- ordered Mg₀.₅Zn₀.₅SiAs₂ (space group I4̄): r2SCAN zz component of the Mg electric-field-gradient tensor in its principal axis system 0.66 ×10²¹ V/m², EFG asymmetry parameter η at the Mg site 0.00, abs(CQ) for Mg 3.15 MHz, highest-frequency Mg NQR line 0.946 MHz, zz component of the Zn electric-field-gradient tensor in its principal axis system 2.21 ×10²¹ V/m², EFG asymmetry parameter η at the Zn site 0.00
- CsPaWO₆ (space group Imma): r2SCAN zz component of the W electric-field-gradient tensor in its principal axis system 10.8 ×10²¹ V/m², EFG asymmetry parameter η at the W site 0.08
- Sc₂Ni₃Ga (space group P6₃/mmc): r2SCAN zz component of the Sc electric-field-gradient tensor in its principal axis system -0.09 ×10²¹ V/m², EFG asymmetry parameter η at the Sc site 0.00, abs(CQ) for Sc 0.477 MHz, highest-frequency Sc NQR line 0.102 MHz, zz component of the Ni electric-field-gradient tensor in its principal axis system -2.11 ×10²¹ V/m², EFG asymmetry parameter η at the Ni site 0.48
- Pt₆AlGe (space group I4̄2m): r2SCAN zz component of the Al electric-field-gradient tensor in its principal axis system -1.72 ×10²¹ V/m², EFG asymmetry parameter η at the Al site 0.00, abs(CQ) for Al 6.08 MHz, highest-frequency Al NQR line 1.82 MHz, zz component of the Ge electric-field-gradient tensor in its principal axis system -6.78 ×10²¹ V/m², EFG asymmetry parameter η at the Ge site 0.00
- Ra₂CoB₆O₁₂ (space group R3̄): r2SCAN+U zz component of the B electric-field-gradient tensor in its principal axis system 2.55 ×10²¹ V/m², EFG asymmetry parameter η at the B site 0.67, abs(CQ) for B 2.50 MHz, highest-frequency B NQR line 1.34 MHz
- Ti₃W₂O₁₂ (space group Pbcn): r2SCAN zz component of the W electric-field-gradient tensor in its principal axis system 5.06 ×10²¹ V/m², EFG asymmetry parameter η at the W site 0.33
- CaBi (space group P4/mmm): r2SCAN+rVV10 zz component of the Ca electric-field-gradient tensor in its principal axis system -0.77 ×10²¹ V/m², EFG asymmetry parameter η at the Ca site 0.03, abs(CQ) for Ca 0.759 MHz, highest-frequency Ca NQR line 0.163 MHz, zz component of the Bi electric-field-gradient tensor in its principal axis system -54.3 ×10²¹ V/m², EFG asymmetry parameter η at the Bi site 0.04
- Mn₅Ti(PO₄)₆ (space group P1): r2SCAN+U zz component of the Ti electric-field-gradient tensor in its principal axis system 0.53 ×10²¹ V/m², EFG asymmetry parameter η at the Ti site 0.56, abs(CQ) for Ti 3.14 MHz, highest-frequency Ti NQR line 0.650 MHz
- PbMgMnBr₆ (space group P3̄1c): r2SCAN+U+rVV10 zz component of the Mn electric-field-gradient tensor in its principal axis system 0.159 ×10²¹ V/m², EFG asymmetry parameter η at the Mn site 0.00, abs(CQ) for Mn 1.27 MHz, highest-frequency Mn NQR line 0.381 MHz, zz component of the Br electric-field-gradient tensor in its principal axis system -17.4 ×10²¹ V/m², EFG asymmetry parameter η at the Br site 0.59
- SrY2CrN4 (space group Cmcm): r2SCAN zz component of the Sr electric-field-gradient tensor in its principal axis system 4.39 ×10²¹ V/m², EFG asymmetry parameter η at the Sr site 0.92, abs(CQ) for Sr 32.4 MHz, highest-frequency Sr NQR line 5.00 MHz, zz component of the Y electric-field-gradient tensor in its principal axis system 3.08 ×10²¹ V/m², EFG asymmetry parameter η at the Y site 0.35
- CaScSn (space group P4/nmm): r2SCAN zz component of the Ca electric-field-gradient tensor in its principal axis system -0.79 ×10²¹ V/m², EFG asymmetry parameter η at the Ca site 0.00, abs(CQ) for Ca 0.782 MHz, highest-frequency Ca NQR line 0.168 MHz, zz component of the Sc electric-field-gradient tensor in its principal axis system 0.79 ×10²¹ V/m², EFG asymmetry parameter η at the Sc site 0.00
- SrLaPd₄Si₄ (space group P4/mmm): r2SCAN zz component of the Sr electric-field-gradient tensor in its principal axis system -1.49 ×10²¹ V/m², EFG asymmetry parameter η at the Sr site 0.00, abs(CQ) for Sr 11.0 MHz, highest-frequency Sr NQR line 1.83 MHz, zz component of the La electric-field-gradient tensor in its principal axis system -0.33 ×10²¹ V/m², EFG asymmetry parameter η at the La site 0.00
- 2H-TaSe₂: r2SCAN+rVV10 zz component of the Ta electric-field-gradient tensor in its principal axis system -18.3 ×10²¹ V/m², EFG asymmetry parameter η at the Ta site 0.05, abs(CQ) for Ta 1403 MHz, highest-frequency Ta NQR line 301 MHz, zz component of the Se electric-field-gradient tensor in its principal axis system -6.28 ×10²¹ V/m², EFG asymmetry parameter η at the Se site 0.03
- Pd₂AgGa₂ (space group P4/mbm): r2SCAN zz component of the Ga electric-field-gradient tensor in its principal axis system -3.87 ×10²¹ V/m², EFG asymmetry parameter η at the Ga site 0.17, abs(CQ) for Ga 16.0 MHz, highest-frequency Ga NQR line 8.04 MHz
- Mg₃InGa₇ (space group Cmcm): r2SCAN zz component of the In electric-field-gradient tensor in its principal axis system 3.99 ×10²¹ V/m², EFG asymmetry parameter η at the In site 0.52, abs(CQ) for In 74.5 MHz, highest-frequency In NQR line 12.1 MHz
- Ti₉In₃C₂ (space group P3̄m1): r2SCAN zz component of the C electric-field-gradient tensor in its principal axis system -0.01 ×10²¹ V/m²